DFT results

When the V_Al–P complex in cubic RuAl (space group Pm-3m, No. 221) is calculated with r²SCAN (remark: not checked against measurements; the lone vacancy reconstructs, with one Ru atom moved from its own site to a site of Al), the base-10 logarithm of the number of vacancies per host atom needed to bind half of the phosphorus atoms at 100 °C is -92.2, the base-10 logarithm of the number of vacancies per host atom needed to bind half of the phosphorus atoms at 400 °C is -51.0 and the base-10 logarithm of the number of vacancies per host atom needed to bind half of the phosphorus atoms at 800 °C is -31.9. When the reaction Ru(chd)(CO)3* + O* → Ru(chd)(CO)2* + CO2* on Ru(0001) (chd: 1,3-cyclohexadiene) is calculated with rev-vdW-DF2 (remark: this method puts whole depositions too far uphill), the reaction energy relative to isolated adsorbed species, without coadsorbate interactions is 0.87 eV. When nitrogen incorporated in place of oxygen in an amorphous In-Zn-O network (In-to-Zn ratio of 2 to 1) (site: O, original coordination: 2 Zn (1.96, 2.04 Å) + 2 In (2.13, 2.20 Å), Fermi level: CBM, reference states: ½N₂ and ½O₂) is calculated with DD-PBE0 (remark: a learned potential made the glass; not checked against measurements, and a related check on crystals missed; one site in one model), the E^f (q = +1) is 5.81 eV and the E^f (q = -1) is 4.01 eV. We ran HSE06 on r2SCAN+rVV10 geometries on wurtzite AlN with In on 16.7% of the cation sites ((0001) film at 0% biaxial strain, one quasi-random Al40In8N48 cell, lowest unconstrained path found for polarization reversal in 48 formula units) and found that its calculated band gap Eg (at the transition state) is 3.67 eV. We ran r2SCAN+rVV10 on the reaction O-H* + GaCl3 → O-GaCl2* + HCl on a-Al₂O₃ (7.2 OH/nm²) (1.11 nm² of surface per supercell) (remark: this method missed its lab check on barriers; includes a surface proton's move; one patch of a glass that a learned potential made; other bonds change too; the saddle covers only part of the step; the slab has a lower form) and found that its activation barrier from the adsorbed state is 1.29 eV. When nitrogen on the oxygen site in monoclinic ZrO₂ (charge +2, spin 1/2, on the O site with 3 Zr at a mean 2.09 Å, about C1 symmetry, nucleus: Zr with 7 O at 2.07 to 2.30 Å, 3.13 Å from the atom with the most spin) is calculated with HSE (remark: the isotropic part lacks core polarization), the ⁹¹Zr anisotropic hyperfine coupling constant b (A∥ = a + 2b) is -1.85 MHz. We ran r²SCAN on an added nitrogen atom in amorphous WN (ensemble average over cells) (remark: not checked against measurements; a cell of the glass isn't fully settled; a saddle's energy may be too low, if the glass itself settled; one hop may have a higher saddle; leaves out a cell with no converged saddle; exchange with the host's own atoms wasn't searched, and may be easier; a learned potential made the glass) and found that its zero-point correction to the activation energy of permeation (from N2 gas) is 0.01 eV and its zero-point correction to the activation energy of diffusion is -0.02 eV. We ran r²SCAN on Bi on Si's site in α-quartz SiO2 (space group P3221) (in its lowest form at each charge) (remark: the supercell may bias an open shell's anisotropy; not checked against measurements) and found that its lowest principal value of the force dipole tensor at defect charge q = 0 (positive when it dilates the crystal) is -0.6 eV, its middle principal value of the elastic dipole tensor Pij at q = 0 (positive = expands the crystal) is 7.3 eV and its largest principal value of the elastic dipole tensor in charge state 0 (positive for lattice expansion) is 9.0 eV. When gaseous SiCl3(O2CH) is calculated with PBE0-D3(BJ), the molecular dipole moment is 1.60 D, the highest occupied molecular orbital (HOMO) energy is -8.99 eV, the calculated ε_LUMO − ε_HOMO is 8.02 eV, the ZPE correction to the electronic energy is 79.1 kJ mol⁻¹, the S°(298 K) is 389 J/(mol K) and the calculated harmonic wavenumber of the strongest IR absorption band is 1183 cm⁻¹. We ran RPBE//rev-vdW-DF2 on the reaction Mo(CH2CHCH2)* + O* → Mo(CH2CCH2)* + OH* on Mo(111) (remark: this method puts whole depositions too far uphill) and found that its reaction energy relative to isolated adsorbed species, without coadsorbate interactions is 0.55 eV. When the reaction Ir(EtCp)(cod)* → Ir(EtCp)* + cod* on Ir(111) (cod: 1,5-cyclooctadiene) is calculated with harmonic transition-state theory on rev-vdW-DF2 (remark: this method missed its lab check on barriers; DFT didn't follow the whole path), the lg(k_fwd/s⁻¹) at 200 °C is -2.7, the lg(k_fwd/s⁻¹) at 300 °C is 0.1, the lg(k_fwd/s⁻¹) at 400 °C is 2.1, the log10 of the reverse rate constant in s⁻¹ at 300 °C, per site at unit coverages is -19.2 and the base-10 logarithm of the reactive sticking coefficient at 300 °C is -6.7. We ran optB88-vdW//rev-vdW-DF2 on atomic F adsorbate/Rh(111) system (remark: the same calculation in rev-vdW-DF2 missed its lab check) and found that its chemisorption or physisorption energy (negative if bound) is -3.74 eV and its formation energy (reference species: HF(g), H₂(g)) is 0.05 eV.